First-principles data

polar orthorhombic (Pca21) Hf0.5Zr0.5O2 with Zn on 3.12% of the cation sites and W on 3.12% of the cation sites, stress-free, one quasi-random Hf15Zr15ZnWO64 cell by DFT-r2SCAN → average clamped static dielectric constant 24.9, low-frequency dielectric constant along [100], the long axis, at constant strain 21.3, constant-strain static dielectric constant, b-axis component 27.0, ε33^S (static, polar axis c) 26.4
N₂H₄* → 2 NH₂* on acac-precovered Mo(110) (2.3 acac/nm²), 1.75 nm² cell, acac: acetylacetonate by optB88-vdW//rev-vdW-DF2 (remark: the same calculation in rev-vdW-DF2 missed its lab check on clean surfaces' barriers; the layer has a lower arrangement that the search missed) → energy barrier for the surface reaction from the adsorbed initial state 0.37 eV
V_O with 2 N substituted for 2 adjacent O near the amorphous SiO₂/amorphous InGaZnO₄ interface (model 2), 0.5 Å into the a-InGaZnO₄ from interface 2 by DFT-HSE06 (remark: one site in one model; involves a charge at which two N have bonded as N2 or its anion; the defect moves or rebonds away from this site; this method missed its lab check) → isotropic hyperfine coupling constant A_iso of the 14N nucleus with the most spin density, charge state +3 25.7 MHz
reaction ZrBr₄(gas) + 2 Si₂H₆(gas) ⟶ ZrSi₂(solid) + 2 SiBr₂(gas) + 6 H₂(gas) by r²SCAN+rVV10//rev-vdW-DF2 (remark: this method missed its lab check, putting depositions too far uphill) → E_elec(products) − E_elec(reactants) 3.36 eV, ΔG at 200 °C with each gas at 1 bar 0.41 eV, ΔG at 300 °C with each gas at 1 bar -0.14 eV, ΔG at 400 °C with each gas at 1 bar -0.70 eV